Calculated properties

Y<sub>2</sub>ZrN<sub>3</sub> (#12) by r2SCAN meta-GGA -> theoretical density 6.33 g cm⁻³, E<sub>compound</sub> − E<sub>competing</sub> phases 3 meV/atom, E<sub>coh</sub> per atom 6.69 eV/atom, Fermi-level density of states 0.18 per eV per atom
Ho2MnOs3 (R-3m) by r2SCAN meta-GGA -> theoretical density 14.97 g cm⁻³, E<sub>compound</sub> − E<sub>competing</sub> phases 12 meV/atom, Fermi-level density of states 0.82 per eV per atom
CdGa<sub>4</sub>As<sub>4</sub>S (#160) by r2SCAN+rVV10 -> theoretical density 5.23 g cm⁻³, E<sub>compound</sub> − E<sub>competing</sub> phases 7 meV/atom, E<sub>coh</sub> per atom 3.38 eV/atom
TaMoN (#129) by r2SCAN meta-GGA -> theoretical density 13.06 g cm⁻³, E<sub>compound</sub> − E<sub>competing</sub> phases 19 meV/atom, E<sub>coh</sub> per atom 7.01 eV/atom, Fermi-level density of states 0.23 per eV per atom
Ca<sub>2</sub>AsCl (#166) by r2SCAN+rVV10 -> theoretical density 3.03 g cm⁻³, E<sub>compound</sub> − E<sub>competing</sub> phases 34 meV/atom, E<sub>coh</sub> per atom 4.15 eV/atom
MgCd4Se5 (I-4) by r2SCAN+rVV10 -> theoretical density 5.17 g cm⁻³, E<sub>compound</sub> − E<sub>competing</sub> phases 6 meV/atom, E<sub>coh</sub> per atom 2.93 eV/atom
Ba<sub>2</sub>PbBiO<sub>6</sub> (#12) by r2SCAN meta-GGA -> theoretical density 8.07 g cm⁻³, E<sub>compound</sub> − E<sub>competing</sub> phases 1 meV/atom, E<sub>coh</sub> per atom 4.58 eV/atom, Fermi-level density of states 0.09 per eV per atom
BiSb4S8 (F-43m) by r2SCAN+rVV10 -> theoretical density 4.35 g cm⁻³, E<sub>compound</sub> − E<sub>competing</sub> phases 155 meV/atom, E<sub>coh</sub> per atom 3.13 eV/atom, Fermi-level density of states 0.72 per eV per atom
Ca<sub>3</sub>Au<sub>7</sub>Sn<sub>2</sub>Ge<sub>2</sub> (#44) by r2SCAN meta-GGA -> theoretical density 10.57 g cm⁻³, E<sub>compound</sub> − E<sub>competing</sub> phases 11 meV/atom, E<sub>coh</sub> per atom 3.72 eV/atom, Fermi-level density of states 0.34 per eV per atom
Ca<sub>2</sub>ZnSi (#11) by r2SCAN meta-GGA -> theoretical density 2.93 g cm⁻³, E<sub>compound</sub> − E<sub>competing</sub> phases 26 meV/atom, E<sub>coh</sub> per atom 3.04 eV/atom, Fermi-level density of states 0.12 per eV per atom
δ-GaSe (P63mc) by r2SCAN+D4 -> theoretical density 5.00 g cm⁻³, E<sub>compound</sub> − E<sub>competing</sub> phases -92 meV/atom [lab value: GaSe (phase not stated): density 5.03 g/cm³ (298 K)]
Cs<sub>2</sub>TeO<sub>3</sub> (caesium tellurite) (#150) by r2SCAN meta-GGA -> theoretical density 4.59 g cm⁻³, E<sub>compound</sub> − E<sub>competing</sub> phases -121 meV/atom, E<sub>coh</sub> per atom 3.64 eV/atom